Computed values

DFT (r2SCAN) run on TiVB3 in Cmcm, no. 63 finished: mean Bader basin volume (Ti) = 8.0 Å³, mean Bader basin volume (V) = 9.2 Å³, mean Bader basin volume (B) = 8.7 Å³
r2SCAN+rVV10 shifted to the HSE06 gap run on Ca2PCl in C2/c, no. 15 finished: refractive index at 589 nm (at 16° from a) = 2.48, refractive index at 589 nm (along b) = 2.54, refractive index at 589 nm (at 18° from c) = 2.64
DFT (r2SCAN) run on TiPdGe in Pnma, no. 62 finished: mean Bader basin volume (Ti) = 10.8 Å³, mean Bader basin volume (Pd) = 18.0 Å³, mean Bader basin volume (Ge) = 17.5 Å³
DFT (r2SCAN) run on Ba2Pd3As5 in Ibam, no. 72 finished: nearest neighbours (Pd–As) = 2.61 Å, nearest neighbours (Ba–As) = 3.21 Å
DFT (r2SCAN) run on Ag2HfTeO6 in Fm-3m, no. 225 finished: formation energy = -1.58 eV per atom
DFT (r2SCAN) run on LaNi4Pd in Cmmm finished: formation energy = -0.33 eV per atom
DFT (r2SCAN) run on Na2CdUS4 in P2/m finished: hole mass (along b) = 0.80 m_e
DFT (r2SCAN) run on Sr4Nb5O15 in C2/m, no. 12 finished: states at the Fermi level per eV per atom of its element (Sr 4d) = 0.031, states at the Fermi level per eV per atom of its element (Nb 4d) = 0.87, states at the Fermi level per eV per atom of its element (O 2p) = 0.041
DFT (r2SCAN) run on Sr3Ag5In6 in Pmmn, no. 59 finished: formation energy = -0.37 eV per atom
DFT (r2SCAN) run on Ti2V5Mo4 in C2/m finished: states at the Fermi level per eV per atom of its element (Ti 3d) = 1.08, states at the Fermi level per eV per atom of its element (V 3d) = 1.17, states at the Fermi level per eV per atom of its element (Mo 4d) = 0.70
r2SCAN+rVV10 run on Ag2SnTe2 in C2/c, no. 15 finished: electron mass (normal to the bc plane) = 0.12 m_e, electron mass (along b) = 0.34 m_e, electron mass (along c) = 0.45 m_e
DFT (r2SCAN) run on CaNiZn2 in Cmcm, no. 63 finished: resistivity times mean free path along worst axis = 25.9 ×10⁻¹⁶ Ω m²
DFT (r2SCAN) run on K2TlAlO4 in I-4 finished: distance to the next valence band = 0.11 eV
hybrid DFT (HSE06) run on TlBa2YCu2O7 in P4/mmm, no. 123 finished: computed band gap = 2.47 eV
r2SCAN+U run on InPuVCl6 in P-31c, no. 163 finished: largest spin moment within a sphere = 4.72 μB
DFT (r2SCAN) run on SrPt2SnGe in P4/nmm, no. 129 finished: interband ε2 (3 eV) = 5.8, interband ε2 (5 eV) = 6.6